Computed values

With r2SCAN+rVV10, we obtain for a short-circuited ZrN(111)/Zn0.67Mg0.33O(0001)/ZrN(111) capacitor with a wurtzite film and Zr-terminated electrodes (8 cation planes thick, ordered alloy with zigzag chains of the rarer cation, rock-salt ZrN strained to fit the film, single domain, at the interface that the polarization points away from) (remark: not checked against measurements; an interface reacted) an interfacial separation (outermost film cations to first electrode plane) of 3.22 Å, an out-of-plane buckling of the electrode's atomic layer adjacent to the film of 0.02 Å, a net Bader charge on the half of the electrode adjacent to the interface of 13.02 e/nm², an average net charge on the film's outermost oxygen atoms from Bader analysis of -1.42 e and a maximum vertical offset Δz of the film's O from its outermost cations (positive toward the electrode) of 2.15 Å. With r2SCAN+rVV10, we obtain for a short-circuited TiN(111)/Hf0.5Zr0.5O2(001)/TiN(111) capacitor with a polar Pca2_1 film and N-terminated electrodes (8 cation planes thick, ordered alloy, rock-salt TiN strained to fit the film, abrupt single-domain model, polarization counted from cubic fluorite, with 1/2 O added and 1/2 H added for each outermost cation at its top interface, polarized away from the top interface, at the interface that the polarization points toward) (remark: not checked against measurements; an electrode reconstructed; the film reconstructed here) an interfacial separation (outermost film cations to first electrode plane) of 2.17 Å, an out-of-plane buckling of the electrode's atomic layer adjacent to the film of 0.14 Å, a net Bader charge on the half of the electrode adjacent to the interface of -2.98 e/nm², an average net charge on the film's outermost oxygen atoms from Bader analysis of -1.26 e and a maximum vertical offset Δz of the film's O from its outermost cations (positive toward the electrode) of 0.57 Å.